Computed values

At the LAK on r2SCAN geometries level, an O atom (bonded to 3 In and 1 Ga; 3.56 Å from the defect) at an O vacancy holding one H (charge +1; as H on metal; the missing O was bonded to 2 In and 1 Ga; nearest metals Ga at 1.9 Å, In at 2.3 Å, In at 2.6 Å, Zn at 2.8 Å and In at 3.1 Å) in amorphous InGaZnO4 (cooled at 270 K/ps) (remark: such values missed their lab check; a learned potential made the glass; the sign means little, as η is near 1) shows a ¹⁷O quadrupole coupling C_Q (eQV_zz/h) of -1.31 MHz.
At the DFT (r2SCAN) level, an O atom (bonded to 3 Ga; 3.16 Å from the defect) at an O vacancy holding two H (charge +2; as one H on metal and a hydroxyl; the missing O was bonded to 3 Ga; nearest metals Ga at 1.8 Å, Ga at 1.8 Å, Ga at 2.6 Å, Ga at 3.1 Å and Ga at 3.5 Å) in amorphous Ga₂O₃ (a-Ga₂O₃) (remark: such values missed their lab check; a learned potential made the glass) shows a ¹⁷O quadrupole coupling C_Q (eQV_zz/h) of 6.83 MHz and an asymmetry parameter η of the electric field gradient tensor of 0.16.
According to DFT (r2SCAN), an O atom (bonded to 2 In and 1 Ga; 2.52 Å from the defect) at interstitial H (charge -1; as H on metal; nearest metals Ga at 1.8 Å, In at 1.8 Å, In at 2.9 Å, Ga at 3.0 Å and Ga at 3.3 Å) in amorphous In-Ga-O with In:Ga = 2:1 (remark: such values missed their lab check; a learned potential made the glass; usually not the lowest form at this charge) has a ¹⁷O quadrupole coupling C_Q (eQV_zz/h) of 4.85 MHz and an asymmetry parameter η of the electric field gradient tensor of 0.26.
At the LAK on r2SCAN geometries level, an O atom (bonded to 1 In and 2 Ga; 3.84 Å from the defect) at interstitial H (charge -1; as a hydroxyl; nearest metals Ga at 2.5 Å, Ga at 2.6 Å, Zn at 2.7 Å, Zn at 2.7 Å and Zn at 3.0 Å) in In-Ga-Zn oxide (amorphous, 2:1:2 metal atomic ratio) (remark: such values missed their lab check; a learned potential made the glass; it may ionize in a larger cell; metals trap two of the electrons, and in HSE06 such forms are almost never as stable as charge +1; includes a lasting rearrangement of the glass) shows a ¹⁷O quadrupole coupling C_Q (eQV_zz/h) of 2.78 MHz.
According to HSE06 on r2SCAN geometries, an O atom (bonded to 1 In and 2 Ga; 3.34 Å from the defect) at interstitial H (charge -1; as a hydroxyl; nearest metals Zn at 2.4 Å, In at 2.7 Å, Ga at 2.7 Å, Zn at 2.7 Å and In at 2.8 Å) in In-Ga-Zn oxide (amorphous, 1:3:2 metal atomic ratio) (remark: such values missed their lab check; a learned potential made the glass; metals trap two of the electrons, and in HSE06 such forms are almost never as stable as charge +1; includes a lasting rearrangement of the glass) has a ¹⁷O quadrupole coupling C_Q (eQV_zz/h) of 4.06 MHz.
At the DFT (r2SCAN) level, an O atom (bonded to 2 In, 1 Ga and 1 Zn; to 2 In and 1 Ga without the defect; 3.02 Å from the defect) at interstitial H (charge +1; as a hydroxyl; nearest metals Zn at 2.3 Å, Zn at 2.3 Å, In at 2.6 Å, Ga at 2.8 Å and In at 3.0 Å) in In-Ga-Zn oxide (amorphous, 2:1:1 metal atomic ratio) (remark: such values missed their lab check; a learned potential made the glass) shows a ¹⁷O quadrupole coupling C_Q (eQV_zz/h) of 3.25 MHz and an asymmetry parameter η of the electric field gradient tensor of 0.23.